Simulation summary

Calculations on (cyclopentadienyl)tris(dimethylamido)hafnium adsorbed on a full inhibitor layer of HCOOH (bound by HCOOH + OH* → CHO2* + H2O; 6.7 per nm²), less one molecule per cell, on amorphous HfO2 with 6.7 OH/nm² (supercell area of 1.19 nm²) with r²SCAN+rVV10 (remark: one patch of a glass that a learned potential made) yield a shortest distance from the molecule's H to the surface's Hf of 3.33 Å, a height of the precursor's Hf above the undisturbed layer's top heavy atom of 2.0 Å and a net Bader charge of the adsorbed molecule of 0.05 e.